Simulation summary

Crystal, Symmetry, System, Theory, Remark, Result
MgCuP, P4/nmm, -, BEEF-vdW, -, V/N 15.4 Å3/atom
Sc3Ag3ReSe8, R-3m, -, r²SCAN, -, density ρ 6.138 g/cm³; mean nearest-neighbour distance 2.678 Å; lattice constant a 7.673 Å; unit cell dimension c 20.32 Å; mean Re-site bond distance (CN = 6) 2.587 Å
SnTe2, P63mc, "+3% uniaxial strain along [0001], other dimensions held", HSE06+D3(BJ), -, mean density of states in a window of roughly ±0.2 eV centred on EF 0.233 states/eV per atom
Mn6FeInO2, Fm-3m, -, PET-OMat-S (machine-learned potential), without LO-TO splitting, highest Γ-point phonon frequency 342 cm-1
V3W4, R-3, -, PET-OMAD-S (machine-learned potential), -, "second-order elastic constant C44 80.64 GPa; Hill-averaged Poisson ratio 0.361; longitudinal sound velocity vl (polycrystalline) 4.853 km s⁻¹; speed of sound (shear waves, polycrystal) 2.261 km s⁻¹; Debye characteristic temperature from elastic data 311.1 K"
MgHg2Zn3Te6, Pmm2, pressure: 3 GPa, GGA-PBEsol, -, calculated band gap Eg 0.69 eV
Ba2Fe2OSe2Br2, I4/mmm, -, PBEsol+SOC, -, magnetic moment 0.87 μB per atom
Ce2Ir3PdSi4, P-4m2, pressure: 7.5 GPa, GGA-PBEsol, "doubtful: the average over energy may be far from the value at the Fermi level itself, and can even change the other way", mean density of states in a window of roughly ±0.2 eV centred on EF 0.964 states/eV per atom
MgAu2F12, P-4m2, at 0.5 GPa, B3LYP, -, calculated band gap Eg 3.53 eV
Na2NbVS4, P-6m2, -, SevenNet-l3i5 (machine-learned potential), -, GH 32.88 GPa; VRH-averaged elastic modulus E 83.47 GPa; second-order elastic constant C11 120.1 GPa; second-order elastic constant C12 45.80 GPa; second-order elastic constant C13 23.45 GPa; second-order elastic constant C33 118.7 GPa
C18H12N4, P-1, pressure: 2 GPa, HSE06+D3(BJ), -, effective mass of electrons 0.79 m0
VW2Si6, Immm, pressure: 16 GPa, LDA, -, mean density of states in a window of roughly ±0.2 eV centred on EF 0.286 states/eV per atom
K4ThSe4, C2/m, -, HSE, -, ΔEf -1.53 eV per atom
Ta6FeBi2, P-62m, in the Ta6FeSb2 lattice, GGA-PBEsol, -, K0 213 GPa
Lu2Pt3PdGa2, P3m1, -, GGA-PBEsol, -, V/N 17.7 Å3/atom
BaAu3Ga, I4mm, -, WC, -, V/N 22.7 Å3/atom
In6GaAs7, R3, -, MACE-MPA-0 (machine-learned potential), -, "second-order elastic constant C44 18.78 GPa; Hill-averaged Poisson ratio 0.321; empirically estimated Vickers hardness 3.276 GPa; longitudinal sound velocity vl (polycrystalline) 3.951 km s⁻¹; speed of sound (shear waves, polycrystal) 2.028 km s⁻¹; Debye characteristic temperature from elastic data 220.5 K"
Co4Au, I4/m, spins ferromagnetic, HSE, -, calculated band gap Eg 0.00 eV
Na3InCl6, R3, at 1 GPa, DD-r2SCANH, -, calculated band gap Eg 7.29 eV
B2 MnPd, Pm-3m, -, WC, not the ground state; doubtful, average vF 4.938 10⁵ m/s
Ca5Bi2OSe, P4/mmm, -, MACE-MPA-0 (machine-learned potential), -, GH 29.97 GPa; VRH-averaged elastic modulus E 71.73 GPa; second-order elastic constant C11 80.86 GPa; second-order elastic constant C12 16.50 GPa; second-order elastic constant C13 19.97 GPa; second-order elastic constant C33 80.37 GPa
In4GaN5, R-3m, -, r²SCAN, doubtful, hole effective mass (harmonic mean over directions) 0.617 m0
Ti2TaV3C4, P-3m1, pressure: 16 GPa, r²SCAN, -, mean density of states in a window of roughly ±0.2 eV centred on EF 0.424 states/eV per atom; spin polarization near EF 11.26 %; largest atomic spin magnetic moment 0.716 μ_B
K2Ti2O5 (potassium dititanate), C2/m, -, GGA-PBEsol, -, median optical transition energy 7.411 eV